| crystal | space group | functional | result |
|---|---|---|---|
| Ba2AlZrS5 | Cmc2_1 | r2SCAN+rVV10 | magnetic polarization J 0.021 T; spin polarization ratio at the Fermi level 62 % |
| MnIn2SbO8 | Cmmm | r2SCAN+U | modulus of rigidity 75.2 GPa; E-modulus 198 GPa; Poisson's ratio (μ) 0.32; ρ 6.27 g/cc; bulk modulus −V(∂P/∂V) 176 GPa; universal anisotropy factor AU 2.5 |